Computed values

Task: estimate the GGA-PBEsol result for trigonal Ga₆PAs₂Sb₃ (P3m1).
Answer: formation energy per atom -0.2 eV atom⁻¹

Q: What does LDA give for cubic AuCu₄Pd (F4̄3m)?
A: The formation energy per atom is 0.0 eV atom⁻¹.

Task: estimate the HSE result for cubic Na₃LaO₃ (Pm3̄m).
Answer: formation energy per atom -2.1 eV atom⁻¹

Task: estimate the r2SCAN-L result for tetragonal RbMgH₂F (P4/mmm).
Answer: formation energy per atom -1.3 eV atom⁻¹

Task: estimate the r²SCAN result for tetragonal V₃Mo₂Rh (P4/mmm).
Answer: formation energy per atom -0.2 eV atom⁻¹

Q: What does HSE give for monoclinic Ge₂BiGaSe₅ (Cm)?
A: The formation energy per atom is -0.3 eV atom⁻¹.

Task: estimate the rev-vdW-DF2 result for CuPbAsO4 (P-1) (remark: doubtful: it includes the strain energy of another functional's geometry).
Answer: formation energy per atom -1.2 eV atom⁻¹

Task: estimate the PET-OMAD-S (machine-learned potential) result for monoclinic Na₂MgZnSTe₂ (Cm).
Answer: formation energy per atom -0.8 eV atom⁻¹